crystal, symmetry, theory, remark, linear pressure coefficient of Eg [meV/GPa], computed slope of Eg versus the natural logarithm of volume [eV], computed volume deformation potential of the minimum direct band gap [eV], incompressibility K [GPa]
In4Ba3O9, "R32, #155", r2SCAN, -, 48.0, -5.79, -5.72, 121
AuAg3S2, "R32, #155", r2SCAN, -, -25.0, 1.17, -1.01, 46.6
HoWB4, Pbam, r2SCAN, 4f levels left out, -6.1, 1.42, 0.70, 233
LiRbSe, "P4/nmm, #129", r²SCAN+rVV10, -, 154, -3.93, -4.27, 25.6